crystal; system; functional; remark; result
dimerized Si(100) slab (2×1 reconstruction, one terminal H per dimer atom); "band of the rock of CH3 bonded to Al (the highest in wavenumber of 3 such; one mode per cell) at the reacting site after the step Si-H* + AlMe3 → Si-AlMe2* + CH4, simulation cell of 1.2 nm²"; PBEsol; "not checked against measurements; the product may have lower forms; rough, from few k-points"; per-cell infrared absorption intensity summed over x and y in the surface plane 54 km/mol
OH-terminated α-cristobalite SiO2(101) with 4.9 single Si-OH groups per nm²; "band of the O-H stretch of weakly hydrogen-bonded OH bonded to Si (the lower in wavenumber of 2 such; one mode per cell) at the reacting site before the step Hf-O-H* + HfCl4 → Hf-O-HfCl3* + HCl (earlier: HfCl4 binds at O-H and loses Cl as HCl, then H2O replaces the grafted group's Cl with OH, releasing HCl (three times)), simulation cell of 1.6 nm²"; PBEsol; not checked against measurements; absolute IR intensity A per cell (E-field perpendicular to the surface) 14 km/mol
β-Si3N4(0001) with 6.0 NH2/nm² and 6.0 NH/nm²; band of the N-H stretch of hydrogen-bonded NH bonded to two Si (one mode per cell) at the reacting site after the step N-H* + SiMe3(NMe2) → N-SiMe2(NMe2)* + CH4, simulation cell of 1.5 nm²; r²SCAN+rVV10; "not checked against measurements; the product may have lower forms"; absolute IR intensity A per cell (E-field perpendicular to the surface) 43 km/mol